Ta4Fe2Al (space group P6/mmm) by r²SCAN -> theoretical density 13.17 g/cm³, energy above the lowest-energy combination of other phases 30 meV atom⁻¹, cohesive energy (E_coh) 6.55 eV/atom, DOS(E_F) 0.60 per eV per atom